First-principles data

NiPtO4 (P-3m1), -3% uniaxial strain along [0001], other dimensions held
functional: HSE06
computed band gap: 1.25 eV

GaAl5N5Sb (P3m1), +0.75% biaxial strain in the (0001) plane
functional: HSE06
computed band gap: 0.00 eV

Pd3Cu3Sn2 (Pmmm)
functional: r²SCAN
remark: without LO-TO splitting
highest zone-center phonon: 199 cm-1

In3Ag2Co2Sb3 (P3m1), on the lattice of In3Cu2Co2Sb3
functional: r²SCAN
bulk modulus: 126 GPa

AgBC4PN3 (R3m), +2.4% uniaxial strain along [11-20], other dimensions held
functional: PBE0-1/3
computed smallest direct gap: 6.589 eV

monoclinic indium orthoniobate
functional: r²SCAN
formation energy: -2.56 eV/atom

Cs3Cu2I (P4/mmm), on the lattice of Cs3Au2I
functional: LDA
remark: doubtful: this method may have relaxed the cell to another structure than the given one
shear modulus (Hill average): 8.34 GPa
Young's modulus (Hill average): 21.54 GPa
elastic constant C11: 28.09 GPa
elastic constant C12: 16.28 GPa
elastic constant C13: 7.60 GPa
elastic constant C33: 35.38 GPa

NiVO3 (R-3)
functional: PBEsol
remark: doubtful; without LO-TO splitting
highest zone-center phonon: 633 cm-1

K3Rb3H4Cl2 (C2)
functional: BLYP+D3
remark: doubtful
hole mass (harmonic mean over directions): 2.683 m_e

C6H8B2Te4 (P-1), at 2 GPa
functional: DSH
computed band gap: 2.34 eV

NbMoCu3Al3 (Pmm2), +2.4% uniaxial strain along [001]
functional: r²SCAN
volume: 14.3 Å³/atom

MgY2Ni4Si3 (P-4m2), +1.5% biaxial strain in the (110) plane
functional: SevenNet-l3i5 (machine-learned potential)
energy relative to the unstrained cell: 3.722 meV/atom
mean in-plane stress, positive in tension: 2.558 GPa